{"formula": "CsMg2P3O10", "sg": "Pbcn", "xc": "r2SCAN", "electrons per atom (filled shells, Cs 5p)": 6.0, "band centre from the valence band top (filled shells, Cs 5p) [eV]": -6.12, "electrons per atom (filled shells, P 3p)": 1.1, "band centre from the valence band top (filled shells, P 3p) [eV]": -5.16, "electrons per atom (filled shells, O 2p)": 5.1, "band centre from the valence band top (filled shells, O 2p) [eV]": -2.71}
{"formula": "SrCuIn4", "sg": "Cmcm", "xc": "r2SCAN", "electrons per atom (filled shells, Cu 3d)": 9.7, "band centre from the Fermi level (filled shells, Cu 3d) [eV]": -3.46, "electrons per atom (filled shells, In 5s)": 1.3, "band centre from the Fermi level (filled shells, In 5s) [eV]": -5.37, "electrons per atom (filled shells, In 5p)": 2.2, "band centre from the Fermi level (filled shells, In 5p) [eV]": -2.98}
{"formula": "Pd2AuGa2", "sg": "P4/mbm", "xc": "r2SCAN", "electrons per atom (filled shells, Pd 4d)": 9.3, "band centre from the Fermi level (filled shells, Pd 4d) [eV]": -3.49, "electrons per atom (filled shells, Au 5d)": 9.7, "band centre from the Fermi level (filled shells, Au 5d) [eV]": -4.59, "electrons per atom (filled shells, Ga 4s)": 1.1, "band centre from the Fermi level (filled shells, Ga 4s) [eV]": -7.48}
{"formula": "Nb3Ni2Pt3", "sg": "Immm", "xc": "r2SCAN", "electrons per atom (filled shells, Nb 4d)": 4.3, "band centre from the Fermi level (filled shells, Nb 4d) [eV]": -2.74, "electrons per atom (filled shells, Ni 3d)": 8.8, "band centre from the Fermi level (filled shells, Ni 3d) [eV]": -2.02, "electrons per atom (filled shells, Pt 5d)": 8.8, "band centre from the Fermi level (filled shells, Pt 5d) [eV]": -4.10}
{"formula": "CoV2Te6", "sg": "C2/m", "xc": "r2SCAN+rVV10", "electrons per atom (filled shells, Co 3d)": 8.0, "band centre from the Fermi level (filled shells, Co 3d) [eV]": -1.56, "electrons per atom (filled shells, V 3d)": 3.9, "band centre from the Fermi level (filled shells, V 3d) [eV]": -1.80, "electrons per atom (filled shells, Te 5s)": 1.9, "band centre from the Fermi level (filled shells, Te 5s) [eV]": -11.30}
{"formula": "La5As2O10Br", "sg": "C2/m", "xc": "r2SCAN", "electrons per atom (filled shells, As 4p)": 1.8, "band centre from the valence band top (filled shells, As 4p) [eV]": -3.71, "electrons per atom (filled shells, O 2p)": 4.8, "band centre from the valence band top (filled shells, O 2p) [eV]": -2.27, "electrons per atom (filled shells, Br 4p)": 5.4, "band centre from the valence band top (filled shells, Br 4p) [eV]": -2.02}
{"formula": "CaAu6In", "sg": "Amm2", "xc": "r2SCAN", "electrons per atom (filled shells, Au 5d)": 9.8, "band centre from the Fermi level (filled shells, Au 5d) [eV]": -4.49, "electrons per atom (filled shells, In 5s)": 1.4, "band centre from the Fermi level (filled shells, In 5s) [eV]": -5.94, "electrons per atom (filled shells, In 5p)": 2.5, "band centre from the Fermi level (filled shells, In 5p) [eV]": -3.75}
{"formula": "La2TiRh3P4", "sg": "P-4m2", "xc": "r2SCAN", "electrons per atom (filled shells, La 5d)": 2.2, "band centre from the Fermi level (filled shells, La 5d) [eV]": -3.10, "electrons per atom (filled shells, La 4f)": 0.2, "band centre from the Fermi level (filled shells, La 4f) [eV]": -2.02, "electrons per atom (filled shells, Ti 3d)": 2.9, "band centre from the Fermi level (filled shells, Ti 3d) [eV]": -2.04}
{"formula": "Y2Pt4In3Si", "sg": "P-4m2", "xc": "r2SCAN", "electrons per atom (filled shells, Y 4d)": 1.9, "band centre from the Fermi level (filled shells, Y 4d) [eV]": -2.62, "electrons per atom (filled shells, Pt 5d)": 9.0, "band centre from the Fermi level (filled shells, Pt 5d) [eV]": -3.54, "electrons per atom (filled shells, In 5s)": 1.2, "band centre from the Fermi level (filled shells, In 5s) [eV]": -6.46}
{"formula": "LaY3B24", "sg": "Pmmm", "xc": "r2SCAN", "electrons per atom (filled shells, B 2p)": 2.5, "band centre from the Fermi level (filled shells, B 2p) [eV]": -6.14}
{"formula": "Au6ZnBi", "sg": "P4/mmm", "xc": "r2SCAN", "electrons per atom (filled shells, Au 5d)": 9.8, "band centre from the Fermi level (filled shells, Au 5d) [eV]": -4.47, "electrons per atom (filled shells, Zn 3d)": 10, "band centre from the Fermi level (filled shells, Zn 3d) [eV]": -7.81, "electrons per atom (filled shells, Bi 6s)": 1.9, "band centre from the Fermi level (filled shells, Bi 6s) [eV]": -11.02}
{"formula": "CsHgI2F", "sg": "P21/m", "xc": "r2SCAN+rVV10", "electrons per atom (filled shells, F 2p)": 5.7, "band centre from the valence band top (filled shells, F 2p) [eV]": -2.53}
{"formula": "ScPt5Sb", "sg": "P4/mmm", "xc": "r2SCAN", "electrons per atom (filled shells, Sb 5p)": 3.3, "band centre from the Fermi level (filled shells, Sb 5p) [eV]": -4.99}
{"formula": "LaPdCuAl2", "sg": "P4/nmm", "xc": "r2SCAN", "electrons per atom (filled shells, Cu 3d)": 9.7, "band centre from the Fermi level (filled shells, Cu 3d) [eV]": -3.41, "electrons per atom (filled shells, Al 3p)": 2.3, "band centre from the Fermi level (filled shells, Al 3p) [eV]": -2.58}
{"formula": "V7Sn", "sg": "I4/mmm", "xc": "r2SCAN", "electrons per atom (filled shells, V 3d)": 4.0, "band centre from the Fermi level (filled shells, V 3d) [eV]": -1.62, "electrons per atom (filled shells, Sn 5s)": 1.3, "band centre from the Fermi level (filled shells, Sn 5s) [eV]": -8.59, "electrons per atom (filled shells, Sn 5p)": 3.3, "band centre from the Fermi level (filled shells, Sn 5p) [eV]": -3.52}
{"formula": "Cs4H2BrF", "sg": "Imma", "xc": "r2SCAN+rVV10", "electrons per atom (filled shells, F 2p)": 5.8, "band centre from the valence band top (filled shells, F 2p) [eV]": -2.90}
{"formula": "RhPt3In2", "sg": "Pmc21", "xc": "r2SCAN", "electrons per atom (filled shells, Rh 4d)": 8.4, "band centre from the Fermi level (filled shells, Rh 4d) [eV]": -2.05, "electrons per atom (filled shells, Pt 5d)": 9.0, "band centre from the Fermi level (filled shells, Pt 5d) [eV]": -3.24, "electrons per atom (filled shells, In 5s)": 1.1, "band centre from the Fermi level (filled shells, In 5s) [eV]": -6.80}
{"formula": "Na2TlAg3Cl6", "sg": "C2/m", "xc": "r2SCAN+rVV10", "electrons per atom (filled shells, Tl 6s)": 1.9, "band centre from the valence band top (filled shells, Tl 6s) [eV]": -3.99, "electrons per atom (filled shells, Tl 6p)": 0.9, "electrons per atom (filled shells, Ag 4d)": 9.9, "band centre from the valence band top (filled shells, Ag 4d) [eV]": -2.31, "electrons per atom (filled shells, Cl 3p)": 5.6}
{"formula": "La2NiInO6", "sg": "P21/c", "xc": "r2SCAN+U", "electrons per atom (filled shells, La 5d)": 1.1, "band centre from the valence band top (filled shells, La 5d) [eV]": -2.93, "electrons per atom (filled shells, La 4f)": 0.2, "band centre from the valence band top (filled shells, La 4f) [eV]": -2.11, "electrons per atom (filled shells, Ni 3d)": 8.0, "band centre from the valence band top (filled shells, Ni 3d) [eV]": -3.55}
{"formula": "Ca8PdCu2", "sg": "Cm", "xc": "r2SCAN", "electrons per atom (filled shells, Pd 4d)": 9.7, "band centre from the Fermi level (filled shells, Pd 4d) [eV]": -3.05, "electrons per atom (filled shells, Cu 3d)": 9.9, "band centre from the Fermi level (filled shells, Cu 3d) [eV]": -2.94}
{"formula": "NiRhCuAl", "sg": "F-43m", "xc": "r2SCAN", "electrons per atom (filled shells, Ni 3d)": 9.0, "band centre from the Fermi level (filled shells, Ni 3d) [eV]": -1.55, "electrons per atom (filled shells, Rh 4d)": 8.6, "band centre from the Fermi level (filled shells, Rh 4d) [eV]": -2.66, "electrons per atom (filled shells, Cu 3d)": 9.7, "band centre from the Fermi level (filled shells, Cu 3d) [eV]": -2.62}
{"formula": "SrLaO2At", "sg": "P21/m", "xc": "r2SCAN+rVV10", "electrons per atom (filled shells, At 6p)": 5.5, "band centre from the valence band top (filled shells, At 6p) [eV]": -1.32}
{"formula": "BaFe2F7", "sg": "P21/c", "xc": "r2SCAN+U", "electrons per atom (filled shells, Ba 5p)": 6.0, "band centre from the valence band top (filled shells, Ba 5p) [eV]": -12.09, "electrons per atom (filled shells, Fe 3d)": 5.8, "band centre from the valence band top (filled shells, Fe 3d) [eV]": -5.48, "electrons per atom (filled shells, F 2p)": 5.7, "band centre from the valence band top (filled shells, F 2p) [eV]": -5.18}
{"formula": "Am2(CN2)3", "sg": "C2/m", "xc": "r2SCAN", "electrons per atom (filled shells, Am 6d)": 1.3, "band centre from the Fermi level (filled shells, Am 6d) [eV]": -5.07, "electrons per atom (filled shells, Am 5f)": 6.2, "band centre from the Fermi level (filled shells, Am 5f) [eV]": -1.00, "electrons per atom (filled shells, C 2p)": 1.9, "band centre from the Fermi level (filled shells, C 2p) [eV]": -5.81}
{"formula": "C10H5ClF2N2OS", "sg": "P-1", "xc": "r2SCAN+rVV10", "electrons per atom (filled shells, C 2p)": 2.5, "band centre from the valence band top (filled shells, C 2p) [eV]": -5.60, "electrons per atom (filled shells, H 1s)": 0.6, "band centre from the valence band top (filled shells, H 1s) [eV]": -6.85, "electrons per atom (filled shells, O 2p)": 4.6, "band centre from the valence band top (filled shells, O 2p) [eV]": -3.73}
{"formula": "Y4PdTe", "sg": "Pnma", "xc": "r2SCAN", "electrons per atom (filled shells, Te 5p)": 4.4, "band centre from the Fermi level (filled shells, Te 5p) [eV]": -4.36}
{"formula": "Cs2BaTa2O7", "sg": "I4/mmm", "xc": "r2SCAN", "electrons per atom (filled shells, O 2p)": 5.0, "band centre from the valence band top (filled shells, O 2p) [eV]": -2.03}
{"formula": "Y6Te3Se2", "sg": "R-3m", "xc": "r2SCAN+rVV10", "electrons per atom (filled shells, Se 4p)": 4.5, "band centre from the Fermi level (filled shells, Se 4p) [eV]": -5.12}
{"formula": "Ni11Ge2Se4", "sg": "P4mm", "xc": "r2SCAN+rVV10", "electrons per atom (filled shells, Ni 3d)": 8.9, "band centre from the Fermi level (filled shells, Ni 3d) [eV]": -2.22, "electrons per atom (filled shells, Ge 4s)": 1.5, "band centre from the Fermi level (filled shells, Ge 4s) [eV]": -10.31, "electrons per atom (filled shells, Ge 4p)": 3.1, "band centre from the Fermi level (filled shells, Ge 4p) [eV]": -5.16}
{"formula": "Yb2ScSbO6", "sg": "P21/c", "xc": "r2SCAN", "electrons per atom (filled shells, Sb 5s)": 0.8, "band centre from the Fermi level (filled shells, Sb 5s) [eV]": -10.87, "electrons per atom (filled shells, Sb 5p)": 1.1, "band centre from the Fermi level (filled shells, Sb 5p) [eV]": -8.46, "electrons per atom (filled shells, O 2p)": 5.0, "band centre from the Fermi level (filled shells, O 2p) [eV]": -6.18}
{"formula": "Al2TiBr8", "sg": "Pnnm", "xc": "r2SCAN+U+rVV10", "electrons per atom (filled shells, Al 3p)": 1.6, "electrons per atom (filled shells, Ti 3d)": 2.6, "band centre from the valence band top (filled shells, Ti 3d) [eV]": -1.00, "electrons per atom (filled shells, Br 4p)": 5.4, "band centre from the valence band top (filled shells, Br 4p) [eV]": -3.22}
{"formula": "Ca3Ag4Bi4", "sg": "Immm", "xc": "r2SCAN+rVV10", "electrons per atom (filled shells, Ag 4d)": 9.9, "band centre from the Fermi level (filled shells, Ag 4d) [eV]": -5.23, "electrons per atom (filled shells, Bi 6s)": 1.8, "band centre from the Fermi level (filled shells, Bi 6s) [eV]": -11.43, "electrons per atom (filled shells, Bi 6p)": 4.3, "band centre from the Fermi level (filled shells, Bi 6p) [eV]": -2.81}